First-principles data

- single copper adatom on Co(0001) whose surface layer is a quarter Sn: RPBE (remark: the added element's arrangement is assumed) shortest interatomic distance to Co at the equilibrium adsorption site (lowest in energy) 2.47 Å, adatom height at the lowest-energy site, relative to the outermost atom of the clean surface 1.09 Å, net atomic charge from Bader analysis at the most stable site -0.01 e, absolute Hirshfeld spin moment of the adatom at its most stable site 0.02 μB